First-principles data

## Ca3VN3 (Cmcm), neutral missing N atom (Va_N)
r²SCAN results
change in total cell magnetization due to one vacancy: 1 μB

## CdGe2I6 (P-31m), neutral missing Ge atom (v_Ge)
r2SCAN+rVV10 results
change in total cell magnetization due to one vacancy: 1.38 μB

## LaAuBi2 (P4/nmm), neutral Bi vacancy
r2SCAN+rVV10 results
change in total cell magnetization due to one vacancy: 0.00 μB

## Li2Co3NbO8 (P4_332), neutral missing O atom (v_O)
r2SCAN+rVV10 results
change in total cell magnetization due to one vacancy: 0.00 μB

## BiSc4Te3 (I4/mmm), neutral missing Te atom (v_Te)
r2SCAN+rVV10 results
change in total cell magnetization due to one vacancy: 0.00 μB

## AuInSe2 (I-42m), neutral In vacancy
r²SCAN results
change in total cell magnetization due to one vacancy: 1 μB

## LaWBO6 (P2_1), neutral missing O atom (v_O)
r²SCAN results
change in total cell magnetization due to one vacancy: 0.00 μB

## AlAs, neutral missing Al atom (v_Al)
r²SCAN results
change in total cell magnetization due to one vacancy: 2.97 μB

## Ag2HgGeTe2S2 (C2), neutral missing S atom (v_S)
r²SCAN results
change in total cell magnetization due to one vacancy: 0.00 μB

## BiSbTe (Pnma), neutral missing Te atom (v_Te)
r2SCAN+rVV10 results
change in total cell magnetization due to one vacancy: 0.00 μB

## CuCd2GaTe4 (I-4), neutral Cd vacancy
r2SCAN+rVV10 results
change in total cell magnetization due to one vacancy: 0.00 μB

## LiPt2 (Fd-3m), neutral missing Pt atom (v_Pt)
r²SCAN results
change in total cell magnetization due to one vacancy: 0.00 μB

## PX-phase PbTiO3, neutral missing O atom (v_O)
r²SCAN results
change in total cell magnetization due to one vacancy: 0.00 μB

## defect chalcopyrite HgGa2Te4 (I-4), neutral Te vacancy
r2SCAN+rVV10 results
change in total cell magnetization due to one vacancy: 0.00 μB

## Ca2ZnIrO6 (P2_1/c), neutral missing O atom (v_O)
r²SCAN results
change in total cell magnetization due to one vacancy: 1.11 μB

## AcHf2N3 (Immm), neutral missing N atom (v_N)
r²SCAN results
change in total cell magnetization due to one vacancy: 0.00 μB